Simulation summary

- BiPtO4 [R-3]: r2SCAN+rVV10 formation energy per atom -0.9 eV/atom